r²SCAN+rVV10 run on bare Mo(110) surface, surface Mo atom (bonded to 10 Mo, and to 2 C and Ru of the adsorbate; 0.1 Å below the adsorbate-free surface's top heavy atom) beside intact adsorbed tricarbonyl(2,3-dimethylbutadiene)ruthenium, surface coverage 0.89 nm⁻² (remark: at best metastable, as a reacted form is lower) finished: shortest Mo–Mo bond length = 2.63 angstrom, maximum bond distance r_max(Mo–Mo) = 3.21 angstrom, d_min(Mo_surf–C_ads) = 2.17 angstrom, Mo-C bond length to adsorbate (max) = 2.20 angstrom, r(Mo_surf–Ru_ads) = 2.74 angstrom
PBEsol ΔSCF on r²SCAN+rVV10 geometries run on p(2×2)-O/Ir(111) (0.25 ML, fcc hollow), surface Ir atom (bonded to 9 Ir, and to C of the adsorbate; 1.1 Å below the adsorbate-free surface's top heavy atom) beside reacted CH2 (split into CH (on Ir and O) and H (on Ir)), surface coverage 0.98 nm⁻² (remark: other products may be lower) finished: binding energy of the Ir 4f7/2 photoemission line (zero at the Fermi level, calibrated using one measured line) = 60.74 eV, Ir 4f7/2 chemical shift referenced to the substrate's own Ir 4f7/2 line = -0.07 eV
B2GP-PLYP-D3(BJ)//ωB97X-D3(BJ) run on SiHCl⁺ formation from gas-phase SiHCl2 (e⁻ + SiHCl2 → SiHCl⁺ + Cl + 2e⁻) (remark: not checked against measurements) finished: reaction threshold energy from thermochemistry at 0 K = 12.38 eV
r²SCAN on r²SCAN+rVV10 geometries run on SiO2 (amorphous), one N2 molecule, energetically preferred site in one glass model, centered 3.1 Å from the nearest atom of the unperturbed network, closest approach N–O at 3.07 Å (remark: not checked against measurements; a learned potential made the glass) finished: dissolution energy (referenced to the free gas, negative if favorable) = -0.05 eV
PBEsol ΔSCF on r²SCAN+rVV10 geometries run on amorphous Al2O3 with 7.2 OH per nm², surface Al atom (bonded to 3 O, and to C of the adsorbate; 0.8 Å below the adsorbate-free surface's top heavy atom) beside intact adsorbed CF2, coverage 0.90 per nm² (remark: its lab check passed, but had no case like this; one small patch, and a learned potential made the glass; the surface is metastable, as it has a lower form; its calibration, in a metal, may not carry over; at best metastable, as a reacted form is lower; a bond of the surface opens) finished: Al 2p3/2 XPS peak position on a binding-energy scale zeroed at the adsorbate-free surface's vacuum level and calibrated with one measured line = 78.58 eV
r²SCAN+rVV10 run on H:InP(001)-2×2, reaction Ga(C2H5)3(g) + H* → Ga(C2H5)2* + C2H6(g) (exchange with a surface group; the molecule's C atom bonds to the surface group's H atom, and the rest of the molecule stays on the surface) at a surface P atom, one H per dimer, 1.39 nm² cell finished: d(C–H) at the TS (bond formed) = 1.52 angstrom, R(Ga-C) in the transition-state geometry, bond broken = 2.17 angstrom, R(P-H) in the transition-state geometry, bond broken = 1.64 angstrom, lower bound on the imaginary vibrational wavenumber of the transition state = 935 cm^-1
detailed balance with unit sticking on optB88-vdW//rev-vdW-DF2 run on WOI* on Si-terminated t-WSi2(112) (remark: the same calculation in rev-vdW-DF2 missed its lab check on binding energies) finished: log10(k_des/s⁻¹) at 200 °C = -45.6, log10(k_des/s⁻¹) at 300 °C = -34.4, log10(k_des/s⁻¹) at 400 °C = -26.5
r²SCAN+rVV10 on rev-vdW-DF2 geometries run on bare TiN(100), ordered monolayer of the carboxylic acid C3H6O2 (R-COOH → RCOO* + ½ H2, R = ethyl), 4.48 molecules per nm², 2 per cell (remark: not checked against measurements) finished: energy of reaction per attached molecule starting from the unfunctionalised substrate and the gas (negative if downhill) = -2.65 eV, Φ_bare = 2.79 eV